Calculated properties

According to ωB97M-V/SMD//B3LYP-D4, the acid hydrolysis of the Si–Cl bond in Si(SiH₃)₃–Cl (a cluster model of halogen-etched silicon) by H₃O⁺ in aqueous solution (4 additional explicit H₂O, etchant at 1 mol L⁻¹, associative reaction path) (remark: this method missed its lab check; probably too high, as the hydronium must stay beside the bond) has a gas-phase electronic term ΔE‡_gas of the Gibbs energy of activation at 25 °C of 98.0 kJ mol⁻¹, an implicit-solvent correction to the activation free energy at 25 °C of -107.8 kJ mol⁻¹, a ΔZPE‡ at 25 °C of 1.6 kJ mol⁻¹, a thermal enthalpy part of the Gibbs energy barrier at 25 °C of -4.2 kJ mol⁻¹ and a −TΔS contribution to ΔG‡ at 25 °C of 63.3 kJ mol⁻¹.
At the RPBE on rescaled r²SCAN geometries level, a N interstitial defect in MoP (P-6m2) (ground-state configuration, 1 P and 3 Mo around N, matrix P forced out of lattice positions, N supplied by NH₃ with loss of H₂) (remark: not checked against measurements) shows a solution energy E_sol excluding zero-point energy of 3.69 eV and a ZPE-corrected solution energy (ZPE from r2SCAN) of 3.32 eV.
At the r²SCAN+rVV10 level, PH₃ on hydroxyl-covered monoclinic ZrO₂ (-111) with μ1-OH, bridging OH and H₂O densities of 2.3, 2.3 and 2.3 nm⁻², respectively (adsorbed without dissociation, 0.75/nm²) shows a min. d(P–Zr), adsorbate P to surface Zr of 2.91 angstrom and a maximum change in P–H bond length upon adsorption of -0.009 angstrom.
At the r²SCAN+rVV10 level, Nb(110) slab, initially bare, with I surface coverage of 4.3 atoms per square nanometre (0.92 nm^2 surface supercell) (remark: this method missed its lab check on level shifts) shows a work function (WF) of 3.81 eV and a Δφ vs. the unmodified surface of -0.89 eV.
At the rev-vdW-DF2 level, the decomposition of adsorbed SiH₂I to adsorbed SiH₂ and adsorbed I on silicon-terminated HfSi(210) (indexed with b < c < a) (remark: not checked against measurements) shows a reaction energy with each species adsorbed separately of -0.23 eV.
At the HSE06 ΔSCF on r²SCAN+rVV10 geometries level, a C atom (bonded to 3 H and C; C-C 1.54 Å) of intact adsorbed Ta(NtBu)(NEt2)3 on bare α-Al2O3(0001) (coverage 0.73 per nm²) (remark: its lab check passed, but had no case like this; partly dissociated, with a bond stretched by over 18%) shows a BE(C 1s) relative to E_vac of the surface prior to adsorption (single-line experimental calibration) of 290.47 eV.
At the DFT-PBEsol level, a single Ti adatom on Ag(111) under 3% of biaxial tension (remark: the same calculation in r2SCAN+rVV10 missed its lab check on metal adatoms) shows an adsorption energy referenced to the isolated gas-phase atom (negative if bound) of -3.039 eV.
According to r²SCAN ΔSCF, an O atom (neighbours Ga at 1.84 Å (which has 3 O), Ga at 1.85 Å (5 O), In at 2.24 Å (6 O); 3.25 Å from the defect) at an O vacancy holding one H (charge -1; as H on metal; the missing O was bonded to 2 Ga and 2 Zn; nearest metals Ga at 1.6 Å, Zn at 1.7 Å, Zn at 2.0 Å, Ga at 2.5 Å and Zn at 3.4 Å) in a-InGaZnO₄ (cooling rate 3 K/ps) (remark: not checked against measurements; a learned potential made the glass; it may ionize in a larger cell; metals trap two of the electrons, and in HSE06 such forms are almost never as stable as charge +1; without the cell's charged background, about 0.2 eV higher per unit of positive charge) has an O 1s BE shift vs. mean O BE of the defect-free film of -0.78 eV.
According to DFT-PBEsol, the band of the bend of CH bonded to two C and Hf (mixed with the C-C stretch of CH bonded to two C and Hf; the highest in wavenumber of 6 such; one mode per cell) at the reacting site after the step Si-H* + Hf(MeCp)2Me(OMe) → Si-Hf(MeCp)2(OMe)* + CH4 on H-saturated Si(100)-2×1 (two H per dimer, one on each Si) (supercell cross-section 1.2 nm²) (remark: the product may have lower forms) has a harmonic wavenumber of 1393 cm⁻¹.
At the ωB97X-D3(BJ) level, gaseous ZrF4(PH3)⁻ (doublet, in loosely held pieces, anion of: tetrafluoro(phosphine)zirconium) shows a zero-point vibrational energy (ZPVE) of 0.883 eV.
According to LAK on r²SCAN geometries, cubic BN (F-43m) with Sn at 6.25% of the B positions and a dopant density of 5.3 × 10²¹ /cm³ (neutral dopants in a periodic supercell, undoped r2SCAN lattice parameters, without SOC) (remark: the same calculation in HSE06 missed its lab check) has a calculated change in Eg on adding as many electrons to the undoped host in jellium of -0.099 eV, an optical mass m_opt with the donors replaced by host atoms and jellium at the same free-electron count of 0.482 m0 and an unscreened plasma frequency of the undoped host with the same number of electrons in a jellium background of 3.90 eV.
According to DFT-r2SCAN, an O atom (bonded to 3 Ga; to 4 Ga without the defect; 3.84 Å from the defect) at interstitial H (charge +1; as a hydroxyl; nearest metals Ga at 2.4 Å, Ga at 2.4 Å, Ga at 2.4 Å, Ga at 2.5 Å and Ga at 2.9 Å) in amorphous oxide of Ga and Zn in the atomic ratio 5:1 (remark: not checked against measurements; a learned potential made the glass; without the cell's charged background, about 0.2 eV higher per unit of positive charge; with the core hole its sign may differ) has an O 1s XPS binding energy shift (initial-state approximation) referenced to the mean of all O sites in the defect-free film of 0.95 eV and a ΔEB(O 1s, initial state) with respect to the same site in the defect-free cell of 0.04 eV.
According to DFT-PBEsol, randomly distributed Ar_Si substitutional defects in TiSi₂ (Fddd) (c = 2.9/100 per lattice site, or 4% relative to Si sites only) has a density of states at the Fermi level of 0.35 states/(eV atom).
According to DFT-r2SCAN, Nb diffusion along the (11-21)[1-100] symmetric tilt grain boundary in hcp Ru (remark: this method missed its lab check) has an excess energy of Nb on a substitutional site over the most favorable Nb configuration there of 0.00 eV and an excess energy of the Nb_Ru–V_Ru defect complex over the most favorable Nb state there of 1.60 eV.
At the r²SCAN (VASP) level, Mg on Al's site at the intrinsic stacking fault on (111) in AlN (F-43m) (charge -1, relative to its site in the bulk on the polar fault's lower-energy side) (remark: not checked against measurements; uncertain by about 0.02 eV from the potential step across the fault) shows a site energy at 0.3 Å from the fault center toward the cation face (hexagonal stacking) of 0.255 eV, a segregation energy E_seg (negative if favourable) in locally hexagonal stacking, 2.2 Å from the fault centre on the anion-face side of 0.053 eV, an E_seg (cubic stacking, 2.8 Å from the fault midplane toward the cation face) of 0.438 eV, a site energy E_site in cubic (ABC) stacking at a distance of 4.7 Å from the central plane of the fault in the anion-face direction of -0.022 eV and a site energy E_site in cubic (ABC) stacking at a distance of 12.3 Å from the central plane of the fault in the anion-face direction of 0.001 eV.
According to DFT-HSE06, a complex of Si substituting for La and an O self-interstitial in hexagonal La₂O₃ (P-3m1) (charge 0, spin 1/2, about C1 symmetry, nucleus: O with 1 O at 2.20 Å and 5 La at 2.49 to 2.84 Å, with the most spin) (remark: this charge is never the stable one) has an a_iso(¹⁷O) of -86.4 MHz, an anisotropic ¹⁷O hyperfine coupling constant b (A∥ = a + 2b) of -85.5 MHz, an e²qQ/h for ¹⁷O of -8.98 MHz, a nuclear quadrupole coupling asymmetry η of 0.07, a Voronoi spin population of the atom of 0.555 electrons and a net s-electron spin within the atom's projector augmented-wave sphere of 0.014 electrons.
At the ωB97M-V/SMD//B3LYP-D4 level, the attack of two HF molecules in water that cleaves the Mo–O bond of MoO₂(OH)-OMoO₂OH (a molecular model of MoO₃) (3 extra explicit H2O, [etchant] = 1 M (pre-associated), not the lowest path found, metal first coordinates the incoming group) (remark: this method missed its lab check; the metal has fewer neighbors than in many solids, so may react far more easily than its film; the metal may hold too few waters; ωB97M-V's barriers on metals are below measured ones; forms with a further bridge, which can be much lower, were left out) shows a Gibbs free energy barrier at 25 °C (largest rise from the reactants or any preceding minimum) of 24.4 kJ mol⁻¹.
According to HSEsol, a complex of Cl substituting for O and N substituting for O in cuprite (Cu₂O) (ground-state structure at each charge state q) (remark: the supercell may bias an open shell's anisotropy; not checked against measurements) has a P_min (q = +1, EF at VBM), lowest principal value of the elastic dipole tensor Pij (P > 0 for expansion) of 9.4 eV, a second-largest principal value of the elastic dipole tensor Pij at q = +1 with the Fermi level at the valence band edge (positive sign for expansion) of 9.8 eV and a largest principal value of the elastic dipole tensor in charge state +1 with the Fermi level at the VBM (positive for lattice expansion) of 11.9 eV.
At the DFT-r2SCAN level, B substituting for Be in wurtzite BeO (charge -3, C1 symmetry, atom: the defect's B, with 1 O and 4 Be as neighbours) shows a largest wavenumber from the one-atom partial Hessian (rest of the lattice frozen) of 1098 cm⁻¹, a middle principal Einstein frequency of the atom with the rest of the lattice held fixed of 685 cm⁻¹ and a lowest vibrational wavenumber from the single-atom partial Hessian (all other atoms frozen) of 525 cm⁻¹.
At the rev-vdW-DF2 level, an ordered monolayer of the carboxylic acid C13H26O2 (R-COOH → RCOO* + H*, R = dodecyl, H* on a surface anion) on uncoated MgO(100) substrate (coverage 3.79 molecules nm⁻², 1 per surface cell) (remark: this kind of calculation missed its lab check; such changes were mostly too negative) shows a work function shift ΔΦ on coating (vacuum-level step, excluding band bending) of 0.84 eV.
According to r²SCAN+rVV10 with HSE06 band edges, Re on Mg's site in MgZnSe2 (P-4m2) (an ordered alloy) (remark: a further charge may be stable) has a lowest charge state that is stable of 0.00 e.
According to ωB97M-V//ωB97X-D3(BJ), gaseous LaCl(OtBu) (name: (tert-butoxo)chlorolanthanum) (remark: not checked against measurements) has an IP_ad of 5.13 eV.
At the DFT-HSE06 level, wurtzite Zn₀.₆₇Mg₀.₃₃O with substitutional Na on 8.33% of cations, charge-compensated by O vacancies on 4.17% of the O sublattice (zero stress, one Zn₂₈Mg₁₆Na₄O₄₆ special quasirandom structure (SQS)) (remark: not checked against measurements) shows a c-axis longitudinal speed of sound under open-circuit conditions of 6.49 km/s.
According to DFT-HSE06, a complex of N substituting for O and Sr substituting for Hf in HfZrO₄ (Pc) (polar orthorhombic phase, Hf and Zr in alternate (001) planes, charge 0, spin 1/2, on the O site with 2 Hf and 1 Zr at a mean 2.11 Å, about C1 symmetry, nucleus: O with 2 Hf at 1.99 to 2.18 Å and 1 Zr at 2.12 Å, 2.72 Å from the atom with the most spin) has an atomic p spin population ρp (PAW sphere) of 0.015 electrons.
According to DFT-r2SCAN, a complex of Fe substituting for Ga and a Li interstitial defect in wurtzite GaN (P6₃mc) (charge state 0, Cs symmetry) has a mean separation of the defect's lithium atom from 2 neighbouring nitrogen atoms of 1.880 angstrom and a total magnetic moment (spin contribution) of 4 μB.
At the HISS level, C on O's site near the interface of amorphous Al2O3 on amorphous In3GaZn2O8 (0.3 Å into the amorphous Al2O3 from interface 1) (remark: one site in one model; one charge is only metastable; includes a wider rearrangement of the stack; the same calculation in HSE06 missed its lab check) shows a +4/+3 CTL referenced to the VBM of amorphous In₃GaZn₂O₈ of 4.53 eV, a +4/-2 CTL referenced to the VBM of amorphous In₃GaZn₂O₈ of 3.34 eV, a +2/+1 CTL referenced to the VBM of amorphous In₃GaZn₂O₈ of 4.18 eV and a 0/-1 CTL referenced to the VBM of amorphous In₃GaZn₂O₈ of 3.45 eV.
At the HSE06 ΔSCF on r²SCAN+rVV10 geometries level, an O atom (in CHO2; bonded to C, and to In of the surface; one of 2 alike) of the adsorbed product of the step OH* + HCOOH → O2CH* + H2O on hydroxylated bixbyite In₂O₃(111) surface with 3.4 bridging OH groups per nm² (surface concentration Γ = 0.56 nm⁻²) (remark: not checked against measurements; the product may have lower forms) shows an O 1s XPS chemical shift referenced to the O atom bonded to C in the free HCOOH molecule of -2.53 eV.
At the optB88-vdW//rev-vdW-DF2 level, NH₃(ads) → NH₂(ads) + H(ads) on Ir(111) at a CH₂CHCH₂ precoverage of 2.9 nm⁻² (cell cross-section 1.03 nm^2) (remark: the same calculation in rev-vdW-DF2 missed its lab check on clean surfaces' barriers) shows an ETS − EIS, with the adsorbed reactant as initial state of 1.11 eV, a transition-state energy relative to the separately adsorbed products of 1.10 eV, an ETS relative to the gas-phase reactant of 0.41 eV and a TS energy shift, covered minus clean surface, gas-referenced of 0.35 eV.
At the r²SCAN+rVV10 level, a free-standing (112) film of 8 cation layers cut from tetragonal (P42/nmc) HfO2 (indexed on a 3.6 × 3.6 × 5.2 Å cell, with 3 × (O replaced by 2 F) on each face per 36 Å² cell) (remark: not checked against measurements; it may have no barrier to the lower form; only metastable) shows an interlayer spacing between cation layers 1 and 2 (numbered from the surface with the higher vacuum level) of 1.700 angstrom, an interlayer spacing between cation layers 2 and 3 (numbered from the surface with the higher vacuum level) of 1.978 angstrom, an interlayer spacing between cation layers 3 and 4 (numbered from the surface with the higher vacuum level) of 1.791 angstrom, an interlayer spacing between cation layers 4 and 5 (numbered from the surface with the higher vacuum level) of 1.733 angstrom, an interlayer spacing between cation layers 5 and 6 (numbered from the surface with the higher vacuum level) of 1.873 angstrom and an interlayer spacing between cation layers 6 and 7 (numbered from the surface with the higher vacuum level) of 1.814 angstrom.
According to RPBE//r²SCAN+rVV10, initially clean rutile GeO₂(110) with 8.4 adsorbed HBr molecules per nm² (1.07 nm^2 surface supercell) (remark: a rebuilt layer, which a real surface needn't reach; sensitive to the slab's thickness) has a surface-modification-induced change in vacuum level relative to the electrostatic potential at the slab center of -1.41 eV.
According to DFT-r2SCAN, a Zn atom (bonded to 4 O; 3.51 Å from the defect) at an O vacancy (charge 0; the missing O was bonded to 2 In and 2 Zn; nearest metals Zn at 2.1 Å, Zn at 2.2 Å, In at 2.3 Å, In at 2.6 Å and Zn at 3.3 Å) in amorphous oxide of In and Zn in the atomic ratio 1:2 (remark: such values missed their lab check; a learned potential made the glass) has a C_Q (e²qQ/h) of ⁶⁷Zn of -18.5 MHz and an asymmetry parameter of the nuclear quadrupole interaction of 0.36.
At the optB88-vdW//rev-vdW-DF2 level, the splitting of surface-bound Si₃H₈ into adsorbed SiH₃SiHSiH₃ and one hydrogen adatom on the silicon-terminated (112) face of tetragonal WSi₂ precovered with 18.5 tungsten atoms per square nanometer (cell cross-section 1.24 nm^2) (remark: the same calculation in rev-vdW-DF2 missed its lab check on clean surfaces' barriers; the layer is metastable; only an estimate, as no saddle converged; a reactant or product has no intact minimum; the top lies below the separated reactants or products) shows an ETS relative to the gas-phase reactant of -6.50 eV and a TS energy shift, covered minus clean surface, gas-referenced of -6.25 eV.